Simulation summary

Crystal; Symmetry; Functional; Result
ordered Hg₀.₅Zn₀.₅S; R-3m; DFT (LDA); volume 18 Å³/atom
Sc₄AsN₃; Cm; PET-MAD-S 1.6 (machine-learned potential); bulk elastic modulus 81 GPa